First-principles data

## LiLuCdWO6 in R3, No. 146
r²SCAN results
calculated band gap: 3.22 eV

## Mg(OH)2·H2O in P1, No. 1
HSE06 results
calculated band gap: 5.94 eV

## RbTlSbF5 in Cm, No. 8
HSE06 results
calculated band gap: 4.48 eV

## spinel TiS2
HSE06 results
calculated band gap: 0.24 eV
experiment: TiS2 (C6 (CdI2 type), P-3m1): optical gap 0.7 eV (298 K, near-stoichiometric, slightly Ti-rich)

## intermetallic Mg2Rh in I4/mmm, No. 139
PBE results
calculated band gap: 0.00 eV

## tungsten iron boride WFeB in Pnma, No. 62, spin-unpolarized
r²SCAN results
calculated band gap: 0.00 eV

## sodium lithium gallium phosphide NaLi2GaP2 in I-42d, No. 122
HSE06 results
calculated band gap: 2.24 eV

## RbPO3 in Cc
DD-r2SCANH with spin-orbit coupling results
calculated band gap: 9.73 eV